crystal, case, method, remark, C_Q (e²qQ/h) of ¹⁷O [MHz], quadrupole asymmetry parameter η
amorphous InGaZnO4 of low density (5.53 g/cm³), "O atom (bonded to 2 In and 1 Zn; 1.51 Å from the defect) at interstitial H (charge +1; as a hydroxyl; nearest metals Ga at 2.3 Å, Ga at 2.3 Å, Zn at 2.5 Å, In at 2.9 Å and In at 3.0 Å)", DFT-r2SCAN, such values missed their lab check; a learned potential made the glass; includes a lasting rearrangement of the glass, 3.09, 0.53